First-principles data

r2SCAN+rVV10 gives the reaction O-MoO2Cl* + H2O → O-MoO2(OH)* + HCl (co-reactant's ligand exchange; following O-H* + MoO2Cl2 → O-MoO2Cl* + HCl; the grafted Mo is bonded to one O and one OH of the surface) on amorphous InGaZnO4 with 6.9 OH per nm² (1.16 nm² cell) (remark: one patch of a glass that a learned potential made) a zero-point energy correction to the adsorption energy before reaction of 0.09 eV and a change in zero-point energy from the separated reactants to the separated products of -0.05 eV.
G₀W₀@r2SCAN + r2SCAN relaxation energies predicts that a Zn interstitial (Zn(i)) in alpha-beryllium monoxide (remark: a lower state may be missing; the host's gap may be too narrow; not converged with the cell's size; not checked against measurements) has an ε(0/2−) − Ev of 9.31 eV.
optB88-vdW//rev-vdW-DF2 gives MoH(CO) on Mo(110) (remark: the same calculation in rev-vdW-DF2 missed its lab check) an E_form using solid Mo and CH4, H2O and H2 gases as references of 0.76 eV.
DFT-r2SCAN gives LaOs2B2 (Fddd) (r2SCAN structure, axes a < b < c) a ⟨vF⟩ of 4.28 ×10⁵ m/s.
PBEsol ΔSCF on r2SCAN geometries predicts that a vacancy–C defect pair (V(W)–C(S)) in tungstenite (tungsten(IV) sulfide) (P63/mmc, No. 194) (2H polytype, at the measured lattice, charge -2, atom: C with 2 S at 1.79 Å and 2 W at 2.13 to 2.25 Å, part of the defect) (remark: such values missed their lab check) has a C 1s core-level binding energy shift relative to substitutional C on the S site in charge state -2 of 2.30 eV.
RPBE on rescaled r2SCAN geometries gives an unsupported 0.63-nm-thick nanosheet with (110) faces, made of rhodium aluminide (Pm-3m, No. 221) (3-atomic-layer slab, ordered N adsorption on the top side at a coverage of 8 × 10¹⁴ atoms/cm², conduction along [001] at 300 K) (remark: not checked against measurements; functionals differ widely on its moments) a ballistic Landauer conductance per unit width at μ − EF = -0.2 eV of 7.38 G₀/nm, a ballistic Landauer conductance per unit width at μ − EF = -0.1 eV of 6.77 G₀/nm, a ballistic Landauer conductance per unit width at μ − EF = +0.1 eV of 6.72 G₀/nm and a ballistic Landauer conductance per unit width at μ − EF = +0.2 eV of 5.64 G₀/nm.
DFT-r2SCAN predicts that the [010]-tilt symmetric (201) grain boundary in MoSi2 (C11b structure) (remark: not checked against measurements) has an interfacial energy of the grain boundary of 2.064 J m-2 and an excess volume per unit area of 0.26 Å.
transition-state theory on optB88-vdW//r2SCAN+rVV10 gives the reaction Mo(NtBu)2(NMe2)* + H2 → MoH(NtBu)(NHtBu)(NMe2)* on AlN(0001), with NH2 on three in four of the top Al atoms and NH3 on the rest, carrying the product of N-H* + Mo(NtBu)2(NMe2)2 → N-Mo(NtBu)2(NMe2)* + HNMe2 (surface cell area 1.00 nm², p = 10 Pa) (remark: not checked against measurements; the polar slab has an unscreened field; the precursor's own reaction is doubtful; the product can fall back, so it assumes a further step that takes 1 s; with estimated vibrations) a lg(r_net / s⁻¹) per site, competing pathways excluded, T = 150 °C of -20.9, a lg(r_net / s⁻¹) per site, competing pathways excluded, T = 250 °C of -19.1, a lg(r_net / s⁻¹) per site, competing pathways excluded, T = 350 °C of -17.9 and a lg(r_net / s⁻¹) per site, competing pathways excluded, T = 450 °C of -17.1.
r2SCAN molecular dynamics predicts that one impact of a neutral 4 eV Xe atom on pristine Pt(111) (45° off-normal incidence, aimed along a line 1.63 Å from one top-layer Pt atom and 1.95 Å from another, substrate temperature 0 K, depths relative to the highest substrate atom, negative above it) (remark: one trajectory, not a mean) has a projectile depth d(t = 1.3 fs) of -4.42 Å, a projectile depth d(t = 27.2 fs) of -3.97 Å, a projectile depth d(t = 53.7 fs) of -3.50 Å, a projectile depth d(t = 80.1 fs) of -3.04 Å, a projectile depth d(t = 107 fs) of -2.58 Å and a projectile depth d(t = 135.9 fs) of -2.17 Å.
RPBE on r2SCAN+rVV10 geometries gives isolated Ag atom on free-standing monolayer h-BN with a tetravacancy (one N and its 3 neighbours removed) whose 6 rim sites are occupied by O (remark: not checked against measurements) a penetration barrier through the sheet from the landing site of 1.27 eV.
DFT-HSE06 predicts that WSe2 (2H, freestanding monolayer, 4% biaxial tension) with Se in place of one W atom (remark: not checked against measurements) has a formation energy when neutral (from solid Se and bcc W) of 4.09 eV, a defect formation energy in the neutral charge state, W-rich limit of 4.99 eV and a defect formation energy in the neutral charge state, Se-rich limit of 2.29 eV.
DFT-r2SCAN gives C on N's site in β-Si3N4 (P63/m) (on the N site with 3 Si neighbours at a mean 1.73 Å, net spin 1 μB at charge 0 and 0 μB at charge -1, in a metastable form at charge -1) (remark: such values missed their lab check) a reorganisation energy λ for q = 0, starting at the q = -1 equilibrium geometry of 0.79 eV, an electron–phonon coupling strength (Huang–Rhys factor) in charge state 0, from the geometry of charge state -1 of 9.7, an effective vibrational energy ħΩ of the charge 0 state along the 0/-1 configuration coordinate of 72 meV, a reorganisation energy λ for q = -1, starting at the q = 0 equilibrium geometry of 0.83 eV, an electron–phonon coupling strength (Huang–Rhys factor) in charge state -1, from the geometry of charge state 0 of 9.7 and an effective vibrational energy ħΩ of the charge -1 state along the 0/-1 configuration coordinate of 77 meV.
r2SCAN + transition-state theory predicts that H_i in a-Ga-Zn-O (Ga:Zn = 1:5) (150-atom model no. 2) (remark: a learned potential made the glass; the activation energy is too high, to judge by measurements) has a log₁₀(D / cm² s⁻¹) at 100 °C for EF = E_CBM, including trapping at q = -1 of -17.3, a log₁₀(D / cm² s⁻¹) at 200 °C for EF = E_CBM, including trapping at q = -1 of -13.9, a log₁₀(D / cm² s⁻¹) at 300 °C for EF = E_CBM, including trapping at q = -1 of -11.8 and a log₁₀(D / cm² s⁻¹) at 400 °C for EF = E_CBM, including trapping at q = -1 of -10.3.
RPBE on r2SCAN+rVV10 geometries gives one Nb atom on free-standing monolayer 1H-WS2 with two S vacancies, one in each face and as close as they can be (remark: the same calculation in r2SCAN+rVV10 missed its lab check) an Eb at the lowest-energy site, relative to the free atom (positive = bound) of 4.23 eV, a transition-state energy relative to the isolated atom, for passage through the sheet of 0.23 eV, an energy of the most strongly bound site measured from the adatom state on the pristine sheet of -2.64 eV and a transition-state energy for passing through the sheet, relative to an adatom on the pristine sheet of 1.82 eV.
HISS predicts that near-interface oxygen vacancy in a-HfO2/a-In2O3 (0.7 Å from interface 2 in a-HfO2, coordinated by 2 Hf and 2 In) (remark: one site in one model; one charge is only metastable; a nearby site is lower; a lower state of another sort isn't counted; not converged with the cell's size; a lower structure may be missing; the same calculation in HSE06 missed its lab check) has an ε(+2/0) − E_VBM, a-In2O3 of 3.99 eV.
DFT-PBEsol predicts that Sigma-3 (112)[1-10] symmetric tilt grain boundary in face-centred cubic Rh (remark: the same calculation in r2SCAN missed its lab check) has a specific grain boundary energy of 1.089 J m-2.
scalar-relativistic MP2 gives an isolated Li⁰–Cr⁰ atom pair (lowest-energy electronic solution found, head-on encounter, energy as ECM) (remark: not checked against measurements) a minimum approach distance at an energy of 10 eV of 1.160 Å, a minimum approach distance at an energy of 30 eV of 0.876 Å, a minimum approach distance at an energy of 100 eV of 0.620 Å, a minimum approach distance at an energy of 300 eV of 0.4178 Å, a minimum approach distance at an energy of 1000 eV of 0.2572 Å and a minimum approach distance at an energy of 3000 eV of 0.1443 Å.
r2SCAN + Boltzmann transport with a constant relaxation time predicts that L12 In3Sc (relaxed using the r2SCAN functional) (remark: this method missed its lab check on Hall coefficients for a constant mean free path) has a normal Hall coefficient at 295 K (low field, negative for n-type conduction) of -4.00 ×10⁻¹⁰ m³/C.
optB88-vdW//rev-vdW-DF2 predicts that the reaction SiN(C(CH3)(NCH3))(CH3)* → Me-amd* + Si* on Ni-terminated δ-Ni2Si(100) (axes b < a < c) (Me-amd: N,N'-dimethylacetamidinate) (remark: not checked against measurements; the surface itself rearranges) has a reaction energy at infinite separation of the adsorbed species of 0.20 eV.
r2SCAN ΔSCF gives a Hf atom (bonded to 1 N at 1.99 Å and 5 O at 2.04 to 2.36 Å; bonded to the added N; 3.0 Å into the monoclinic HfO2(010) from the electrode's outer plane) at interstitial N (1.7 Å into the monoclinic HfO2(010) from the electrode's outer plane) in a stack of monoclinic HfO2(010) sandwiched between TiN(001) electrodes with an excess of 3.7 O atoms/nm² (remark: atoms' shifts narrowly missed their lab check; one small model of the interface; includes a wider rearrangement of the stack; the oxide's binding energies are probably too high) an EB^F(Hf 4f, solid) − EB^V(Hf 4f, HfF4 gas) of -9.22 eV.
TASK on r2SCAN geometries predicts that the coherent twin interface on the (111) plane in beryllium selenide (F-43m, No. 216) (rotational twin, periodic images 36 Å apart) (remark: not checked against measurements; a shift away from the gap comes only from the repetition) has a theoretical narrowing of the energy gap Eg of -0.045 eV, a ΔEv relative to the perfect crystal of 0.008 eV and a conduction band minimum relative to that of the pristine bulk of 0.053 eV.
DFT-r2SCAN predicts that near-interface Si_C in SiO2/4H-SiC (polar faces) (3.8 Å into the 4H-SiC from interface 1, the Si face, (0001), of 4H-SiC against SiO2, at a site bonded to 4 Si, Fermi level at the VBM of 4H-SiC, against Si and graphite) (remark: one site in one model; not checked against measurements) has a formation energy for a defect charge of +1 of 3.61 eV and a formation energy for a defect charge of 0 of 3.64 eV.
r2SCAN on r2SCAN+rVV10 geometries gives gadolinium on the hafnium sublattice at the 90-degree head-to-tail (011) domain wall in Pca21-phase HfO2 (twin law (a,b,c) → (a,c,b), defect of charge -1 at (0, 0, 0) in the nonpolar parent-phase cell, 1 defect/74 Å² of wall) (remark: not checked against measurements; the periodic cell distorts the wall's potential step; the wall slides freely from some places; uncorrected for its images' field, which can attract the wall) a trapping energy of the defect at the domain wall, positive if attractive of 0.038 eV.
PBEsol + defect scattering theory gives interstitial Cl in WSi2 (I4/mmm) (remark: not checked against measurements; only the initial slope, as a whole at.% may add far less) a direction-averaged residual resistivity per atomic percent in the dilute limit of 48.1 μΩ cm per at.%.